{"formula": "La,W-codoped polar orthorhombic HfO2 (Pca2₁) with 12.5% La and 6.25% W on the cation sites", "case": "mechanically free, single Hf26La4W2O64 SQS, monodomain, long axis as 1, polarization as 3, sign of P taken from the fluorite reference", "xc": "GGA-PBEsol", "remark": "not checked against measurements", "C44 [GPa]": 73, "C55 [GPa]": 62, "C66 [GPa]": 93}
{"formula": "dissociation of adsorbed SiIN(CH3)2 into adsorbed SiN(CH3)2 and I on Si/Ti-terminated C54 TiSi2(131) (a < b < c setting)", "xc": "r2SCAN+rVV10//rev-vdW-DF2", "remark": "not checked against measurements; a bond is so stretched that an adsorbate may be little more than its pieces", "energy change of the surface reaction, each species adsorbed on its own [eV]": -0.31}